Simulation summary

According to PBE0, the vacancy–Al complex (V_N–Al_B) in h-boron nitride has a binding energy of the complex for (Al_B-V_N)⁺ from Al_B⁰ + V_N⁺ (energy released on pairing) of 2.50 eV and a binding energy of the complex for (Al_B-V_N)⁰ from Al_B⁰ + V_N⁰ (energy released on pairing) of 3.11 eV.